First-principles data

Within r²SCAN, the (001) surface of La6Fe9Al4As [I4/mcm] (remark: on the La side of (001), next to Al and La) is found to have a r2SCAN final-state (FS) energy of N2 split into neighbouring adsorbates of -5.03 eV. TbBiSe3 [R3m] was studied in r²SCAN+D4, where its density ρ equals 6.94 g cm⁻³ and its energy relative to competing phases equals 38 meV/atom. Within the study of a defect (r²SCAN+rVV10, against HSE06's band edges), Br on S's site in Ge4SeS3 [P-1] is found to have an energy of formation of the defect with the Fermi energy at the gap centre, in the growth limit that favours it of 1.08 eV. Within r²SCAN, Al15Ge16VO48 [P312] (remark: the magnetic order is undecided) is found to have a largest atom-resolved magnetic moment of 1.49 Bohr magnetons, a magnetization of 0.02 T and a magnetic energy difference ΔE = E_other − EFM (lowest-energy other order) of 0.0 meV per magnetic atom. GaMoO3 [C2/c] was studied in r²SCAN+U, where its average volume per atom equals 13.0 Å³/atom. The (010) surface plane of TmMg7 [Cmcm] (sites: 1) was studied in RPA, on RPBE's structures, where its RPA adsorption energy of H equals -0.20 eV. Within r²SCAN, Na2AgP [Cmcm] is found to have an average volume per atom of 21.5 Å³/atom. Y2Zn3 [Cmcm] was studied in r²SCAN+rVV10, where its average volume per atom equals 21.1 Å³/atom. The (20-1) surface plane of Y15RuO16(O2)8 [Cm] was studied in r²SCAN (remark: may be polar), where its γ_surf equals 1.18 J/m². ordered Mg0.25Zn0.75O [Pmn2_1] was studied in HSE06 with spin-orbit coupling where it matters, at 300 K, where its n-type DOS effective mass md* at the HSE06 level equals 0.29 m0. The (210) surface plane of rock-salt vanadium monohydride [Fm-3m] was studied in r²SCAN, where its γ_surf equals 1.69 J/m². Rb4SrI6 [R-3c] was studied in r²SCAN+rVV10, where its bulk modulus B equals 12 GPa. The (001) surface plane of Co2Al3 [I4/mmm] was studied in r²SCAN, where its γ_surf equals 1.57 J/m². Within r²SCAN, Co3CdN [Pm-3m] is found to have an enthalpy of formation of 0.07 eV atom⁻¹. Within r²SCAN+rVV10, the (10-10) surface of ScTi [P-6m2] is found to have a γ_surf of 1.66 J/m². nickel orthovanadate (Ni3V2O8) [Cmce] was studied in r²SCAN+U, where its density ρ equals 4.85 g cm⁻³ and its energy relative to competing phases equals -24 meV/atom. When Ni3V2O8 (Cmce) is measured, the density is 4.86 g/cm³ (powder, X-ray density, X-ray and neutron diffraction). The (001) surface plane of Fe7Al [I4/mmm] was studied in r²SCAN, where its E_ads(H) from r2SCAN equals -0.33 eV, its E_ads of CH3 (r2SCAN) equals 0.40 eV and its r2SCAN adsorption energy of H relative to that of CH3 equals -0.73 eV. The (10-11) surface plane of KLi6TaO6 [R-3m] was studied in r²SCAN+rVV10 (remark: may be polar), where its γ_surf equals 1.17 J/m². The (110) surface plane of K2CdTe2 [Ibam] was studied in r²SCAN+rVV10, where its γ_surf equals 0.29 J/m². Within r²SCAN, CuMg7In8F40 [P-1] is found to have a G of 40 GPa and an E of 103 GPa. Within r²SCAN, Ca3Ga2O6 [Pmc2_1] is found to have a calculated energy band gap of 3.54 eV. Within r²SCAN, a neutral N vacancy in Sc3TaN4 [Cmmm] is found to have a total magnetic moment change ΔM upon vacancy formation of 0.00 Bohr magnetons. LiAgInF5 [C2/c] was studied in r²SCAN+rVV10, where its net spin moment equals 0.00 μB/atom. Within r²SCAN+rVV10, LiTaTeO6 [P-421m] is found to have a density ρ of 6.62 g cm⁻³, an energy relative to competing phases of 118 meV/atom and an atomization energy per atom of 5.30 eV atom⁻¹.